| formula | symmetry | system | functional | remark | result |
|---|---|---|---|---|---|
| Sr5Ca3Ni4 | P1 | - | vdW-DF-cx | - | electronic density of states near the Fermi level (within about 0.4 eV) 0.862 states/eV per atom |
| In3Ga2Al3As8 | Cm | Sn dopant on a Ga site (SnGa) (site 1 of 2), 1 in 6 | r²SCAN | - | calculated occupied-unoccupied gap 0.000 eV |
| TiCrN(100) | P4/nmm | 5.9 Å film | r²SCAN | doubtful | work function 3.6 eV |
| MgVO3 | Cmcm | S substituting for O (2-fold site), 1 in 24 | PBEsol+U | - | calculated largest spacing between adjacent energy levels near the Fermi level 2.060 eV; calculated occupied-unoccupied gap 2.060 eV |